Computed values

According to r2SCAN, SrIrGeSb2 in I4mm has a V/N of 24.0 Å³ per atom. At the r2SCANh level, Li7N2Cl in P-3m1 shows a V/N of 10.7 Å³ per atom. According to r2SCAN, FeHfN2 in R-3m has a V/N of 10.8 Å³ per atom. According to r2SCAN+U, Ag3Cu3Mn2O10 in P-1 has a V/N of 12.5 Å³ per atom.